DFT results

[r2SCAN+U+rVV10] CoO(CO2)F [P-1]: density = 3.20 g/cm³, energy above competing phases = 164 meV/atom
[r2SCAN+rVV10] ScGaSb2 [P-6m2]: density = 5.69 g/cm³, energy above competing phases = 299 meV/atom, cohesive energy = 3.58 eV/atom, states at Fermi level = 0.28 per eV per atom
[DFT-r2SCAN] Au2RuO3 [Pm]: density = 10.46 g/cm³, energy above competing phases = 51 meV/atom
[r2SCAN+U] Ag3NiNbO5 [P1]: density = 6.89 g/cm³, energy above competing phases = 27 meV/atom